With DFT-LDA, we obtain for a nanosheet of rhombohedral GeSb₂STe₃ in R3m (1 layer) a cleaving energy of 0.38 J/m².

With PET-OMat-S+D3(BJ) (machine-learned potential), we obtain for a nanosheet of trigonal ordered PtSe₀.₂₅S₁.₇₅ in P3m1 (3 layers) a cleaving energy of 0.65 J/m².

With PBE+D3(BJ), we obtain for a nanosheet of 1T-platinum diselenide in P3̄m1 (1 layer) a cleaving energy of 0.66 J/m².

With rev-vdW-DF2, we obtain for a nanosheet of rhombohedral BaSnPCl in R3m (1 layer) a cleaving energy of 0.27 J/m².

Calculations on a nanosheet of monoclinic ordered Hf₀.₅Ti₀.₅SeTe in P2/m (2 layers) with DFT-LDA yield a cleaving energy of 0.36 J/m².

Calculations on a nanosheet of 3R-tungsten disulfide (1 layer) with rev-vdW-DF2 yield a cleaving energy of 0.37 J/m².

Calculations on a sheet of HfSnS4 in C2/m (1 layer) with PBE+D3(BJ) yield a cleaving energy of 0.34 J/m².

Calculations on a nanosheet of O1-nickel dioxide in P3̄m1 (2 layers) with r²SCAN+rVV10 yield a cleaving energy of 0.39 J/m².

Calculations on a nanosheet of rhombohedral TaSeTe in R3m (4 layers) with PBE+D3(BJ) yield a cleaving energy of 0.65 J/m².

With rev-vdW-DF2, we obtain for a nanosheet of rhombohedral boron nitride (5 layers) a cleaving energy of 0.39 J/m².

Calculations on a nanosheet of rhombohedral antimony telluride in R3̄m (2 layers) with PET-OMat-S+D3(BJ) (machine-learned potential) yield a cleaving energy of 0.39 J/m².

With PBE+D3(BJ), we obtain for a nanosheet of orthorhombic MgAu₂SiS₄ in Pmn2₁ (2 layers) a cleaving energy of 0.48 J/m².

Calculations on a nanosheet of monoclinic Hf₂ZrS₄Se₂ in C2/m (2 layers) with r²SCAN+D3(BJ) yield a cleaving energy of 0.34 J/m².

With rev-vdW-DF2, we obtain for a nanosheet of orthorhombic carbon in Fmmm (4 layers) a cleaving energy of 0.38 J/m².

Calculations on a nanosheet of monoclinic ordered HfSe₀.₇₅S₁.₂₅ in Cm (3 layers) with SevenNet-0+D3(BJ) (machine-learned potential) yield a cleaving energy of 0.44 J/m².

Calculations on a nanosheet of monoclinic BiSbSeTe₂ in Pm (1 layer) with PBE+D3(BJ) yield a cleaving energy of 0.42 J/m².